First-principles data

[r²SCAN ΔSCF] hafnium zirconate (HfZrO₄) [Pc], Ta-O pair (Ta_Hf–Oᵢ), polar orthorhombic phase, Hf and Zr in alternate (001) planes, charge +1, on the O site with 2 Zr at 2.04 to 2.16 Å and 1 Hf at 2.13 Å, atom: Zr with 8 O at 2.09 to 2.34 Å, 2.1 Å from the defect (remark: such values missed their lab check, which had only other elements): Zr 3d binding energy shift with respect to the pristine bulk = 0.12 eV, initial-state component of the zirconium 3d XPS chemical shift, referenced to the defect-free host = 0.13 eV, final-state contribution to the Zr 3d core-level shift relative to the perfect crystal = -0.01 eV
[r²SCAN ΔSCF on HSE06 geometries] amorphous Al₂O₃ capped with amorphous ZrO₂, Zr atom (bonded to 6 O at 2.03 to 2.22 Å; 3.3 Å from the defect's centre; 3.7 Å into the amorphous ZrO2 from the interface) at an O vacancy (charge -2; 4.2 Å into the amorphous ZrO2 from the interface) in a stack (remark: atoms' shifts narrowly missed their lab check; one small model of the interface): Zr 3d BE shift vs. the same atom without the defect = -1.80 eV
[r²SCAN ΔSCF on HSE06 geometries] o-phase Hf₀.₅Zr₀.₅O₂(100) on an amorphous SiO₂ layer, Zr atom (bonded to 7 O at 1.99 to 2.71 Å; 6.9 Å from the defect's centre; 1.3 Å into the orthorhombic Hf0.5Zr0.5O2 from the interface) at interstitial H (charge +1; 1.0 Å into the amorphous SiO2 from the interface) in a stack (remark: atoms' shifts narrowly missed their lab check; one small model of the interface; the alloy is an ordered stand-in): Zr 3d BE shift vs. the same atom without the defect = 0.13 eV
[HSE06 ΔSCF on r²SCAN geometries] wurtzite aluminium nitride, O-Zr pair (ON–ZrAl), charge -2, atom: Zr with 1 O at 2.10 Å and 4 N at 2.14 to 2.94 Å, part of the defect (remark: such values missed their lab check, which had only other elements): Zr 3d core-level binding energy shift relative to substitutional Zr on the Al site in charge state +1 = -3.53 eV